formula  method  Ir-C distance in the transition state (breaking bond) [Å]  magnitude of the transition state's imaginary frequency (rigid slab) [cm-1]  net Bader charge on the adsorbate in the transition state [e]  zero-point correction to the forward barrier [eV]
breakdown of Ir(CH₂CHCH₂)(CO) already adsorbed on iridium (111) into Ir(CO)* and CH₂CHCH₂*  rev-vdW-DF2  2.79  38  -0.08  -0.06